compound	symmetry	system	method	result
Ti6NiAg3Al2	I4mm	-	HSEsol	DOS within ~0.4 eV of EF 0.810 states/eV per atom
monoclinic RbNa4I5	#12	Na_i^{0} defect, 30-atom supercell, elemental reference states	DFT (r2SCAN)	defect formation energy 2.11 eV
Rh8Pt	-	thin (110)-oriented layer, parent-cubic {100} orientation, thickness of about 11 Å, with replacement of the outermost rhodium by iridium	DFT (PBEsol)	calculated electronic band gap 0.00 eV
In3Ga3STe5	Cm	-	r²SCAN+D3(BJ)	E_f -0.46 eV per atom